DFT results

compound & space group & case & functional & remark & result \\
\hline
CsTaP2O8 & C2/m & neutral P interstitial, 48-atom cell, from the pure elements & r2SCAN & - & formation energy E$_f$ 3.18 eV \\
FeCo (110) & Pm$\bar{3}$m, no. 221 & 9.9 Å thick & SevenNet-0 (machine-learned potential) & - & surface energy 2.05 J m-2 \\
PdKH (100) & Cmcm, no. 63 & 8.2 Å thick & PBEsol & - & calculated band-gap energy 0.43 eV \\
PtRh & P4/nmm, no. 129 & - & r2SCAN & - & formation energy from the elements -0.03 eV per atom \\
InBi2 & P6/mmm & - & LDA & - & calculated band-gap energy 0.00 eV \\
hexagonal CrSi$_2$ & - & Er$_{\mathrm{Cr}}$ center, 1 out of 9 & r2SCAN & doubtful & total spin magnetic moment of the cell 4.143 μ_B; maximum local spin moment 3.043 μ_B \\
A15 CoV$_3$ & - & Li$_{\mathrm{Co}}$ center, 1 out of 8 & SevenNet-0 (machine-learned potential) & - & energy of substitution 2.48 eV \\
Sn$_3$Ta$_2$S$_2$Se$_8$ & P3m1, no. 156 & Va$_{\mathrm{Se}}$ (q = 0) center (site 3 of 8), 45 atoms per supercell, pure elements as reference & HSE06+D3(BJ) & doubtful: it includes the strain energy of another functional's geometry & formation energy E$_f$ 2.43 eV \\
GaTi$_2$N & - & (11-20) film, slab thickness of about 9 Å, indexed in the ordered cell, Ti atoms nearest the surface replaced with Zr & HSE06 & - & calculated band-gap energy 0.00 eV \\
Ni$_4$GdAs$_2$ & P4$_2$/mnm, no. 136 & - & PET-OMat-S (machine-learned potential) & - & mean atomic volume 14.3 Å³/atom \\
Ni$_4$Pd$_4$Rh & I4/mmm, no. 139 & - & r2SCAN & without LO-TO splitting & highest-frequency Γ mode without LO–TO splitting 241 cm-1 \\
Cd2HgTe3 & P-4m2 & neutral Cd vacancy (site 2 of 3), 24-atom cell & BLYP & doubtful & total spin magnetic moment of the cell 0.286 μ_B; maximum local spin moment 0.032 μ_B \\
ordered Zr$_{0.5}$Ti$_{0.5}$Sb & P2$_1$, no. 4 & - & N12-SX & - & calculated band-gap energy 0.00 eV \\
MgRb$_2$Cl$_2$Br$_2$ (001) & I4/mmm, no. 139 & 8.4 Å thick & HSE06 & - & surface energy 0.07 J m-2 \\
CoI$_3$ & C2/m, no. 12 & - & r²SCAN+rVV10 & doubtful & effective mass of electrons 1.24 m_0 \\
Mg2YAu & Cmcm & (001) surface, 12.0 Å film & HSE06 & - & calculated band-gap energy 0.00 eV \\